DFT results

r2SCAN molecular dynamics gives one impact of a neutral 15 eV He atom on bare W(100) surface (incident along the normal, on a line that passes 1.08 Å from W at the top and 1.44 Å from W 1.5 Å below the top, slab at 0 K) (remark: one trajectory, not a mean) a kinetic energy of the atoms that stay (at the run's end, after 112 fs) of 0.97 eV, a gain in potential energy (at the run's end, after 112 fs) of 1.51 eV and an energy carried off by the damping that stands for the surrounding solid (at the run's end, after 112 fs) of 0.17 eV.